First-principles data

r2SCAN predicts that La2SnS5 (lanthanum tin sulfide) [Pbam] has a mass density of 5.07 g/cc, an E_hull (compound itself excluded from the hull) of -12 meV/atom and a cohesive energy per atom of 5.02 eV atom⁻¹. r2SCAN predicts that SrTe2O7 [Imma] has a mass density of 5.46 g/cc, an E_hull (compound itself excluded from the hull) of 25 meV/atom and a cohesive energy per atom of 4.15 eV atom⁻¹. r2SCAN gives cubic BaF2 [Fm-3m] a mass density of 4.90 g/cc and an E_hull (compound itself excluded from the hull) of -847 meV/atom. Experiment gives it a density of 4.89 g/cm³ (printed as specific gravity). r2SCAN+rVV10 gives RbLu2F7 (rubidium lutetium fluoride) [Cmmm] a mass density of 5.86 g/cc, an E_hull (compound itself excluded from the hull) of 33 meV/atom and a cohesive energy per atom of 5.79 eV atom⁻¹. PBE gives UNi2 [P63/mmc] a mass density of 13.61 g/cc, an E_hull (compound itself excluded from the hull) of 0 meV/atom, a cohesive energy per atom of 5.51 eV atom⁻¹ and a total density of states (TDOS) at EF of 1.58 per eV per atom. Experimentally, it has a density of 13.46 g/cm³ (C14). r2SCAN predicts that MnFeO4H2 [Pmn2_1] has a mass density of 4.22 g/cc, an E_hull (compound itself excluded from the hull) of 18 meV/atom and a cohesive energy per atom of 4.55 eV atom⁻¹. r2SCAN gives Ir3Te6I2 [R-3] a mass density of 9.21 g/cc, a cohesive energy per atom of 3.51 eV atom⁻¹ and a total density of states (TDOS) at EF of 0.19 per eV per atom. r2SCAN predicts that GeO2 [Cmc2_1] has a mass density of 2.79 g/cc, an E_hull (compound itself excluded from the hull) of 89 meV/atom and a cohesive energy per atom of 4.92 eV atom⁻¹. In experiments on GeO2 (amorphous), the density is 3.604 g/cm³. In experiments on GeO2 (phase not stated), the cohesive energy is 340.9 kcal/mol (atomization energy per formula unit). PBE predicts that CaTe [Cmcm] has a mass density of 3.95 g/cc and a cohesive energy per atom of 3.67 eV atom⁻¹. As measured, CaTe (B1, Fm-3m) has a density of 4.33 g/cm³. As measured, CaTe (Fm-3m) has a cohesive energy of 662 kJ/mol (heats of formation). r2SCAN predicts that Cs2RbSrBr5 (cesium rubidium strontium bromide) [P2_1/m] has a mass density of 3.76 g/cc and a cohesive energy per atom of 3.30 eV atom⁻¹. r2SCAN+U gives CuMnFeO4 (copper manganese iron oxide) [Imma] a mass density of 5.39 g/cc, an E_hull (compound itself excluded from the hull) of 49 meV/atom and a total density of states (TDOS) at EF of 0.16 per eV per atom. r2SCAN gives thortveitite-type Sc2Ge2O7 [C2/m] a mass density of 4.20 g/cc, an E_hull (compound itself excluded from the hull) of 10 meV/atom and a cohesive energy per atom of 6.01 eV atom⁻¹. r2SCAN predicts that ScAlSi [P4/nmm] has a mass density of 3.23 g/cc, an E_hull (compound itself excluded from the hull) of 105 meV/atom, a cohesive energy per atom of 4.61 eV atom⁻¹ and a total density of states (TDOS) at EF of 0.45 per eV per atom. r2SCAN gives CsLi2CuF5 (cesium lithium copper fluoride) [C2/c] a mass density of 3.34 g/cc, an E_hull (compound itself excluded from the hull) of 137 meV/atom and a cohesive energy per atom of 3.93 eV atom⁻¹. r2SCAN+U gives AgCrF4 [P21/c] a mass density of 4.96 g/cc and an E_hull (compound itself excluded from the hull) of 17 meV/atom. r2SCAN gives Tm6AuSiN2 [Fm-3m] a mass density of 10.72 g/cc, an E_hull (compound itself excluded from the hull) of 73 meV/atom and a total density of states (TDOS) at EF of 0.29 per eV per atom.